Calculated properties

When SnHfSe₂Te₂ (space group C2/m, #12) is calculated with r2SCAN (remark: doubtful: it includes the strain energy of another functional's geometry), the formation energy from the elements is -0.72 eV atom⁻¹.

We ran PBEsol on Ca2Ti2SO5 (space group Fmm2) and found that its formation energy from the elements is -2.95 eV atom⁻¹.

When Zn₂AlGa₂RuSc₃ (space group Amm2, #38) is calculated with r2SCAN, the formation energy from the elements is -0.56 eV atom⁻¹.

When La₂MgP₂ (space group P4/mbm, #127) is calculated with PBEsol, the formation energy from the elements is -1.20 eV atom⁻¹.